Calculations on the band of the C-H stretch of CH3 bonded to Si (the lower in wavenumber of 2 such; one mode per cell) at the reacting site after the step SiMe3Cl → SiMe3* + Cl* on clean α-Al2O3(0001) surface (in-plane cell area of 1.4 nm²) with r2SCAN+rVV10 (remark: such values missed their lab check in r2SCAN+rVV10; other bonds also changed, which the equation doesn't show; the product may have lower forms) yield a band position (harmonic approximation) of 2844 cm⁻¹, a fundamental frequency in the Morse oscillator model of 2717 cm⁻¹ and a harmonic band position after H → D exchange of 2067 cm⁻¹.